Calculated properties

Formula; Symmetry; System; Theory; Remark; Result
AlRu₄Ta₂Ti (110); P4/mmm, No. 123; slab thickness = 6.6 Å; r2SCAN+SOC; -; electronic density of states near the Fermi level (within about 0.2 eV) 0.661 states/eV per atom
AlZnAu₂La; -; (100)-cut slab, roughly 8 angstroms thick; WC; -; electronic density of states near the Fermi level (within about 0.2 eV) 0.662 states/eV per atom
GaPd₂La (10-10); R-3m, No. 166; slab thickness = 7.6 Å; r2SCAN+SOC; -; electronic density of states near the Fermi level (within about 0.2 eV) 0.612 states/eV per atom
Ti3VCN3; R3m; -; GGA-PBEsol; -; "electronic density of states near the Fermi level (within about 0.2 eV) 0.413 states/eV per atom; G_VRH 209.6 GPa; Young's modulus (Voigt–Reuss–Hill average) 510.8 GPa; C11 573.6 GPa; C12 158.7 GPa; C13 177.1 GPa"
Cu₂NiLa; R3m, No. 160; -; r²SCAN; -; "electronic density of states near the Fermi level (within about 0.2 eV) 0.508 states/eV per atom; Fermi-surface average of vF 3.815 10⁵ m/s"
Sn₃InAg (001); C2/m, No. 12; slab thickness = 17.4 Å; v2-sregTM; -; electronic density of states near the Fermi level (within about 0.2 eV) 0.470 states/eV per atom
SnPd (10-10); P6₃/mmc, No. 194; slab thickness = 7.1 Å; r2SCAN+rVV10; -; electronic density of states near the Fermi level (within about 0.2 eV) 0.438 states/eV per atom
Ta2Pd; P4/nmm; -; HSE; -; electronic density of states near the Fermi level (within about 0.2 eV) 0.682 states/eV per atom
CoBaSi₂ (100); Pmmn, No. 59; slab thickness = 7.7 Å; GGA-PBEsol; -; electronic density of states near the Fermi level (within about 0.2 eV) 0.882 states/eV per atom
NiCo₃ (111); Pm-3m, No. 221; slab thickness = 6.0 Å; GGA-PBEsol; doubtful; "electronic density of states near the Fermi level (within about 0.2 eV) 1.280 states/eV per atom; DOS spin polarization near EF -68.46 %"
Pt₄Rh₃Cr₂ (001); C2/m, No. 12; slab thickness = 22.9 Å; r²SCAN; "not the ground state; doubtful"; "electronic density of states near the Fermi level (within about 0.2 eV) 1.069 states/eV per atom; DOS spin polarization near EF 34.97 %; maximum site-projected spin moment 3.216 μB"
AlGa₂Ta (100); I4/mmm, No. 139; slab thickness = 7.6 Å; HSE; -; electronic density of states near the Fermi level (within about 0.2 eV) 0.363 states/eV per atom